DFT results

| formula | system | method | remark | result |
|---|---|---|---|---|
| amorphous Ga-Zn oxide (Ga:Zn = 2:1) | Ga atom (neighbours O at 1.84, 1.85 and 1.97 Å; nearest metal Zn at 2.80 Å; 2.26 Å from the defect) with the most spin in its sphere at an O vacancy (charge +1; the missing O was bonded to 2 Ga and 2 Zn; nearest metals Ga at 2.2 Å, Ga at 2.3 Å, Zn at 2.4 Å, Zn at 2.6 Å and Ga at 3.5 Å) | HSE06 on r²SCAN geometries | a learned potential made the glass; this form is never the stable one in HSE06 | s-projected atomic spin population (PAW sphere) 0.116 electrons; p spin population ρp inside the atom's PAW sphere 0.110 electrons; d component of the site-projected spin magnetisation (PAW sphere) 0.012 electrons |
| InGaZnO₄ in a low-density amorphous state at 5.24 g/cm³ | In atom (neighbours O at 2.00, 2.06, 2.12 and 2.12 Å; nearest metal Ga at 3.11 Å; 4.31 Å from the defect) at an O vacancy (charge +1; the missing O was bonded to 2 In and 2 Zn; nearest metals In at 2.2 Å, Zn at 2.4 Å, In at 2.5 Å, Zn at 2.6 Å and Ga at 3.7 Å) | HSE06 on r²SCAN geometries | a learned potential made the glass; this form is never the stable one in HSE06 | s-projected atomic spin population (PAW sphere) 0.003 electrons; p spin population ρp inside the atom's PAW sphere 0.002 electrons; d component of the site-projected spin magnetisation (PAW sphere) 0.000 electrons |
| amorphous InGaZnO_x (In/Ga/Zn molar ratio 1/1/2) | Ga atom (neighbours O at 1.83, 1.83 and 1.85 Å; nearest metal Zn at 2.88 Å; 1.82 Å from the defect) with the most spin in its sphere at an O vacancy (charge +1; the missing O was bonded to 1 In and 2 Ga; nearest metals Ga at 1.8 Å, Ga at 1.8 Å, In at 2.3 Å, Zn at 3.1 Å and Ga at 3.4 Å) | HSE06 on r²SCAN geometries | a learned potential made the glass; this form is never the stable one in HSE06 | s-projected atomic spin population (PAW sphere) 0.046 electrons; p spin population ρp inside the atom's PAW sphere 0.071 electrons; d component of the site-projected spin magnetisation (PAW sphere) 0.013 electrons |
| amorphous InGaZnO_x (In/Ga/Zn molar ratio 1/3/2) | In atom (neighbours O at 2.01, 2.04, 2.06 and 2.10 Å; nearest metal Zn at 2.88 Å; 4.49 Å from the defect) at an O vacancy (charge +1; the missing O was bonded to 2 Ga and 1 Zn; nearest metals Ga at 1.7 Å, Zn at 2.9 Å, Ga at 3.0 Å, Ga at 3.1 Å and Ga at 3.3 Å) | DFT (r2SCAN) | a learned potential made the glass; this form is never the stable one in HSE06 | s-projected atomic spin population (PAW sphere) 0.008 electrons; p spin population ρp inside the atom's PAW sphere 0.004 electrons; d component of the site-projected spin magnetisation (PAW sphere) 0.000 electrons |
| amorphous Ga-Zn oxide (Ga:Zn = 1:1) | Zn atom (neighbours O at 1.91, 1.96, 2.06 and 2.07 Å; nearest metal Zn at 2.64 Å; 4.39 Å from the defect) at an O vacancy holding one H (charge 0; as H on metal; the missing O was bonded to 2 Ga and 2 Zn; nearest metals Ga at 1.6 Å, Ga at 1.7 Å, Zn at 2.1 Å, Zn at 2.4 Å and Zn at 2.9 Å) | HSE06 on r²SCAN geometries | a learned potential made the glass; this form is never the stable one in HSE06 | s-projected atomic spin population (PAW sphere) 0.006 electrons; p spin population ρp inside the atom's PAW sphere 0.004 electrons; d component of the site-projected spin magnetisation (PAW sphere) 0.000 electrons |
| amorphous InGaZnO_x (In/Ga/Zn molar ratio 2/1/3) | Ga atom (neighbours O at 1.81, 1.84 and 1.86 Å; nearest metal Zn at 2.88 Å; 1.84 Å from the defect) with the most spin in its sphere at an O vacancy (charge +1; the missing O was bonded to 1 Ga and 3 Zn; nearest metals Ga at 1.8 Å, Zn at 1.9 Å, Zn at 2.4 Å, Zn at 2.4 Å and Zn at 3.3 Å) | DFT (r2SCAN) | a learned potential made the glass; it may ionize in a larger cell; this form is never the stable one in HSE06 | s-projected atomic spin population (PAW sphere) 0.047 electrons; p spin population ρp inside the atom's PAW sphere 0.071 electrons; d component of the site-projected spin magnetisation (PAW sphere) 0.013 electrons |
| amorphous InGaZnO_x (In/Ga/Zn molar ratio 2/1/1) | Zn atom (neighbours O at 1.93, 1.93, 1.94 and 2.05 Å; H at 1.69 Å; nearest metal Zn at 2.74 Å; 1.69 Å from the defect) at interstitial H (charge 0; as H on metal; nearest metals Zn at 1.7 Å, In at 2.1 Å, Zn at 2.6 Å, In at 2.8 Å and In at 3.0 Å) | LAK on r²SCAN geometries | a learned potential made the glass; the structure isn't a minimum in HSE06; this form is never the stable one in HSE06 | s-projected atomic spin population (PAW sphere) -0.010 electrons; p spin population ρp inside the atom's PAW sphere -0.008 electrons; d component of the site-projected spin magnetisation (PAW sphere) 0.112 electrons |
| amorphous gallium zinc oxide with an atomic Ga:Zn ratio of 5:1 | Ga atom (neighbours O at 1.83, 1.89 and 1.90 Å; H at 1.57 Å; nearest metal Ga at 3.00 Å; 1.57 Å from the defect) at an O vacancy holding one H (charge 0; as H on metal; the missing O was bonded to 3 Ga; nearest metals Ga at 1.7 Å, Ga at 2.2 Å, Ga at 2.4 Å, Ga at 3.1 Å and Zn at 3.5 Å) | HSE06 on r²SCAN geometries | a learned potential made the glass; this form is never the stable one in HSE06 | s-projected atomic spin population (PAW sphere) -0.006 electrons; p spin population ρp inside the atom's PAW sphere 0.005 electrons; d component of the site-projected spin magnetisation (PAW sphere) 0.012 electrons |
| amorphous In-Ga oxide (In:Ga = 1:2) | H atom (neighbours Ga at 2.04 Å (which has 4 O); nearest O at 2.29 and 2.36 Å) with the most spin in its sphere at interstitial H (charge 0; as H on metal; nearest metals Ga at 2.0 Å, Ga at 2.7 Å, Ga at 2.8 Å, Ga at 3.0 Å and Ga at 3.1 Å) | HSE06 on r²SCAN geometries | a learned potential made the glass; this form is never the stable one in HSE06 | s-projected atomic spin population (PAW sphere) 0.337 electrons |
| amorphous In-Ga-Zn oxide (In:Ga:Zn = 2:3:1) | Ga atom (neighbours O at 1.83, 1.83, 1.84 and 1.86 Å; nearest metal Ga at 2.84 Å; 4.58 Å from the defect) at an O vacancy (charge +1; the missing O was bonded to 1 In and 2 Ga; nearest metals Ga at 1.8 Å, In at 1.9 Å, Ga at 2.8 Å, Ga at 3.2 Å and Ga at 3.6 Å) | HSE06 on r²SCAN geometries | a learned potential made the glass; this form is never the stable one in HSE06 | s-projected atomic spin population (PAW sphere) 0.001 electrons; p spin population ρp inside the atom's PAW sphere 0.001 electrons; d component of the site-projected spin magnetisation (PAW sphere) 0.001 electrons |
| amorphous InGaZnO_x (In/Ga/Zn molar ratio 3/2/1) | In atom (neighbours O at 2.14, 2.15, 2.15, 2.19, 2.25 and 2.27 Å; nearest metal Zn at 2.97 Å; 2.95 Å from the defect) at interstitial H (charge 0; as H on metal; nearest metals Zn at 1.7 Å, Ga at 2.5 Å, In at 2.8 Å, Ga at 2.9 Å and In at 2.9 Å) | DFT (r2SCAN) | a learned potential made the glass; this form is never the stable one in HSE06 | s-projected atomic spin population (PAW sphere) -0.002 electrons; p spin population ρp inside the atom's PAW sphere -0.002 electrons; d component of the site-projected spin magnetisation (PAW sphere) 0.000 electrons |
| amorphous Ga2O3 | O atom (neighbours Ga at 1.87 Å (which has 4 O), Ga at 1.87 Å (4 O), Ga at 1.88 Å (3 O); 2.98 Å from the defect) at an O vacancy (charge +1; the missing O was bonded to 3 Ga; nearest metals Ga at 1.9 Å, Ga at 2.2 Å, Ga at 2.3 Å, Ga at 3.3 Å and Ga at 3.4 Å) | DFT (r2SCAN) | a learned potential made the glass; this form is never the stable one in HSE06 | s-projected atomic spin population (PAW sphere) 0.008 electrons; p spin population ρp inside the atom's PAW sphere 0.056 electrons |
| amorphous gallium zinc oxide with an atomic Ga:Zn ratio of 1:2 | O atom (neighbours Ga at 1.87 Å (which has 4 O), Zn at 2.01 Å (4 O), Zn at 2.03 Å (5 O), Zn at 2.36 Å (4 O); 2.66 Å from the defect) at interstitial H (charge 0; as H on metal; nearest metals Zn at 1.6 Å, Zn at 1.7 Å, Ga at 2.6 Å, Zn at 2.7 Å and Zn at 2.9 Å) | LAK on r²SCAN geometries | a learned potential made the glass; the structure isn't a minimum in HSE06; this form is never the stable one in HSE06 | s-projected atomic spin population (PAW sphere) 0.003 electrons; p spin population ρp inside the atom's PAW sphere 0.073 electrons |
| amorphous indium gallium oxide with an atomic In:Ga ratio of 1:5 | In atom (neighbours O at 2.09, 2.13, 2.16 and 2.20 Å; nearest metal Ga at 3.25 Å; 1.96 Å from the defect) with the most spin in its sphere at an O vacancy (charge +1; the missing O was bonded to 1 In and 2 Ga; nearest metals Ga at 1.8 Å, In at 2.0 Å, Ga at 2.5 Å, Ga at 3.4 Å and Ga at 3.5 Å) | DFT (r2SCAN) | a learned potential made the glass | s-projected atomic spin population (PAW sphere) 0.121 electrons; p spin population ρp inside the atom's PAW sphere 0.061 electrons; d component of the site-projected spin magnetisation (PAW sphere) 0.010 electrons |
| amorphous InGaZnO_x (In/Ga/Zn molar ratio 1/2/1) | In atom (neighbours O at 2.09, 2.14, 2.17, 2.18, 2.20 and 2.27 Å; nearest metal Zn at 3.03 Å; 4.89 Å from the defect) at an O vacancy (charge +1; the missing O was bonded to 1 In, 1 Ga and 1 Zn; nearest metals In at 1.9 Å, Zn at 2.0 Å, Ga at 2.7 Å, Zn at 3.4 Å and Ga at 3.5 Å) | LAK on r²SCAN geometries | a learned potential made the glass; it may ionize in a larger cell; this form is never the stable one in HSE06 | s-projected atomic spin population (PAW sphere) 0.003 electrons; p spin population ρp inside the atom's PAW sphere 0.001 electrons; d component of the site-projected spin magnetisation (PAW sphere) 0.001 electrons |
| amorphous indium zinc oxide with an atomic In:Zn ratio of 5:1 | In atom (neighbours O at 2.08, 2.12, 2.19, 2.19, 2.22 and 2.29 Å; nearest metal In at 3.01 Å; 4.08 Å from the defect) at interstitial H (charge 0; as H on metal; nearest metals In at 2.0 Å, In at 2.1 Å, Zn at 3.1 Å, In at 3.2 Å and In at 3.5 Å) | DFT (r2SCAN) | a learned potential made the glass; the structure isn't a minimum in HSE06; this form is never the stable one in HSE06 | s-projected atomic spin population (PAW sphere) -0.002 electrons; p spin population ρp inside the atom's PAW sphere 0.001 electrons; d component of the site-projected spin magnetisation (PAW sphere) 0.005 electrons |